Q: What does rev-vdW-DF2 give for HCO adsorbed on (111)-oriented rhodium after prior adsorption of 1.9 C₅H₅ groups per nm² (lateral cell area: 1.57 nm²)?
A: The minimum adsorbate–surface C–Rh distance is 2.05 Å, the minimum adsorbate–surface O–Rh distance is 2.11 Å, the d(C–H) in the adsorbate is 1.11 Å and the d(C–O) in the adsorbate is 1.30 Å.